Computed values

Formula	Space group	Case	Theory	avg. NN distance rNN [Å]	Extent of the slab's atomic coordinates along the surface normal [Å]	Minimum atomic pair distance r_min [Å]
Ag₂GeSTe₂ (100)	Cmc2₁, #36	6.5 Å thick layer	HSE06	2.488	4.453	2.320